Computed values

At the r²SCAN+rVV10 level, a Cl atom (in Cl4W; bonded to W, and to Al of the surface; one of 2 alike) of the adsorbed product of the step WCl5 → WCl4* + Cl* on bare Al(111) (coverage 0.91 per nm²) (remark: the product may have lower forms) shows a d(Cl–W) of 2.45 Å, a Cl–Al bond length to the surface of 2.32 Å and a vertical offset Δz from the highest non-H atom of the pre-adsorption surface of 2.6 Å. According to r²SCAN+rVV10, a Cl atom (bonded to W) of intact adsorbed WCl5 on clean (110) surface of molybdenum (coverage 0.89 × 10¹⁴ cm⁻²) (remark: at best metastable, as a reacted form is lower) has a d(Cl–W) of 2.39 Å and a vertical offset Δz from the highest non-H atom of the pre-adsorption surface of 4.6 Å.